Calculations on ZnNiNa<sub>2</sub>O<sub>4</sub> (space group P2/m) with SOGGA yield a lowest optical phonon at the zone centre (negative if imaginary) of 138.8 cm⁻¹.
With HSE06, we obtain for HfSiO4 (space group I41/amd) (+1% biaxial strain in the (110) plane) a lowest optical phonon at the zone centre (negative if imaginary) of 148.0 cm⁻¹.
Calculations on Sr<sub>2</sub>O<sub>5</sub>I (space group C2) with SevenNet-0 (machine-learned potential) yield a lowest optical phonon at the zone centre (negative if imaginary) of 102.8 cm⁻¹.
Calculations on Zn<sub>2</sub>Cu<sub>2</sub>Ca<sub>3</sub>P<sub>4</sub> (space group P-3m1) with r2SCAN yield a lowest optical phonon at the zone centre (negative if imaginary) of 62.58 cm⁻¹.
Calculations on Cd<sub>2</sub>Ba<sub>2</sub>O<sub>2</sub>SeTe (space group P3m1) with SevenNet-0 (machine-learned potential) yield a lowest optical phonon at the zone centre (negative if imaginary) of 33.59 cm⁻¹.
Calculations on Rh<sub>2</sub>FeTa (space group P4/mmm) with PBEsol yield a lowest optical phonon at the zone centre (negative if imaginary) of 139.6 cm⁻¹.
With PBEsol, we obtain for NiYSb (space group P6<sub>3</sub>/mmc) (same cell size and shape as YNiAs) a lowest optical phonon at the zone centre (negative if imaginary) of -101.5 cm⁻¹.
With PBEsol, we obtain for Ni<sub>3</sub>MgS<sub>4</sub> (space group P-43m) (under +1.5% shear between [001] and [110]) a lowest optical phonon at the zone centre (negative if imaginary) of 99.31 cm⁻¹.